Computed values

1. Mn substituting for Ni at the Σ5 (310)[001] symmetric tilt grain boundary in fluorite NiSi2, one solute atom per 0.92 nm²: r2SCAN meta-GGA (remark: not checked against measurements) segregation energy from a substitutional site in bulk NiSi2 (negative if bound) (most stable site) 0.59 eV